Simulation summary

According to DFT-PBEsol, BeHgS2 (Cm) (+1.5% (001) biaxial strain, out-of-plane dimension fixed) (remark: doubtful) has a static dielectric constant of 14.

At the TM level, Zr2CO (P4/mmm) shows a density of states within about 0.4 eV of the Fermi level of 0.357 states/eV per atom.

According to MACE-MPA-0+D3(BJ) (machine-learned potential), VS2IBr (P-1) (remark: doubtful: it relaxed to a cell whose proportions differ from the given one's by over 8%) has a formation energy of -0.8 eV/atom.

According to DFT-HSE06, RuIr7 (Fm-3m) has a calculated band gap of 0.0 eV.

At the vdW-DF-cx level, Sc2MoO6 (I-42m) shows a mean electron effective mass of 2.36 m_e.

According to r2SCAN+rVV10, NiS6F2 (C2/m) has a hole mass (harmonic mean over directions) of 1.321 m_e.

According to v2-sregTM, NaAlS2 (C2/c) (remark: doubtful) has a hole mass (harmonic mean over directions) of 1.736 m_e.

According to vdW-DF, HfTi3Sn2C6 (P3m1) (remark: doubtful: it includes the strain energy of another functional's geometry) has a formation energy of 0.0 eV/atom.

According to PET-MAD-S 1.6 (machine-learned potential), Ta3WN4 (P-6m2) (remark: without LO-TO splitting) has a highest zone-center phonon frequency of 594 cm-1.

At the DFT-r2SCAN level, Na2BeGeSe3S (P1) ((001) biaxial strain, ε = +1.5%) (remark: without LO-TO splitting) shows a highest zone-center phonon frequency of 518 cm-1.

According to DFT-PBEsol, RuNiRh (I4mm) has an elastic Debye temperature of 511.0 K.

According to DFT-HSE06, Ba3BeN2O (P4/mmm) has a lowest optical phonon at the zone centre (negative if imaginary) of 44.78 cm⁻¹.

According to DFT-r2SCAN, magnesium germanium nitride (R3m) (ε_[0001] = -0.5%, uniaxial) has a mean transverse strain of 0.081 %.

According to PET-MAD-S 1.6 (machine-learned potential), Y3Sc2InN6 (P4/mmm) (remark: without LO-TO splitting) has a highest zone-center phonon frequency of 623 cm-1.

According to r2SCAN-L, CuAlTe2 (R3m) (+4.5% uniaxial strain along [1-100], other dimensions held) has a density of states within about 0.2 eV of the Fermi level of 0.100 states/eV per atom, an energy relative to the unstrained cell of 13.67 meV/atom and a uniaxial stress, positive in tension of 3.546 GPa.

According to DFT-PBEsol, B3PAsSb (P3m1) has a static dielectric constant of 11.

According to BEEF-vdW, SrCaAuSb (F-43m) has a hole mass (harmonic mean over directions) of 0.138 m_e, a shear modulus (Hill average) of 21.35 GPa, a Young's modulus (Hill average) of 53.79 GPa, an elastic constant C11 of 83.92 GPa and an elastic constant C12 of 13.97 GPa.

At the r2SCAN+rVV10+SOC level, CdPb2As2 (R-3m) shows a calculated band gap of 0.0 eV.

At the PET-OMat-S (machine-learned potential) level, Sc6Co3NiZn2 (I4mm) shows a volume of 17 Å³/atom.

According to DFT-r2SCAN, Ca6SeS5 (P-62m) has a calculated band gap of 2.9 eV.

According to HISS, Ta2Al3 (C2/m) (using the V2Al3 cell parameters) has a calculated band gap of 0.0 eV.

At the DFT-r2SCAN level, La3YS6 (P3m1) (-0.5% biaxial strain in the (11-20) plane) shows a static dielectric constant of 19.

According to DFT-PBEsol, BeZnS2 (P-4m2) ((001) biaxial strain, ε = +1.5%) has a lowest optical phonon at the zone centre (negative if imaginary) of 146.1 cm⁻¹.

According to DFT-HSE06, VSeTe (P3m1) has a density of states within about 0.2 eV of the Fermi level of 0.374 states/eV per atom, a spin polarisation near the Fermi level of 54.01 % and a largest spin moment on one atom of 1.763 μB.

According to DFT-r2SCAN, Ti3C2 (R-3c) (on the lattice of Mo3C2) has a mean distance to the nearest neighbour of 2.107 Å and a mean distance from the Ti site to its 4 nearest neighbours of 2.127 Å.

According to DFT-HSE06, La2BiSb (P4/mmm) has a calculated band gap of 0.0 eV.

At the DFT-PBEsol level, Ta2Sn (P63/mmc) (using the Ta2Al cell parameters) (remark: without LO-TO splitting) shows a highest zone-center phonon frequency of 258 cm-1.

At the MACE-MPA-0 (machine-learned potential) level, CaRuNiSi2 (I-4m2) shows a formation energy of -0.7 eV/atom.

According to PET-MAD-S 1.6 (machine-learned potential), Ti2AgCu (P4mm) has an elastic constant C44 of 86.89 GPa, a Poisson's ratio (Hill average) of 0.303, a longitudinal speed of sound in a polycrystal of 5.152 km/s, a transverse speed of sound in a polycrystal of 2.736 km/s and an elastic Debye temperature of 364.4 K.

At the GAM level, CsCdP (P63/mmc) shows an elastic constant C13 of 7.06 GPa, an elastic constant C33 of 37.48 GPa, an elastic constant C44 of 10.61 GPa, a Poisson's ratio (Hill average) of 0.231, a longitudinal speed of sound in a polycrystal of 3.237 km/s and a transverse speed of sound in a polycrystal of 1.914 km/s.

At the DFT-r2SCAN level, dicopper tin trisulfide (Imm2) (pressurized to 12 GPa) shows a lowest optical phonon at the zone centre (negative if imaginary) of 48.45 cm⁻¹.

According to DFT-PBEsol, Sc6OsRu3Au2 (I4mm) has a formation energy of -0.7 eV/atom.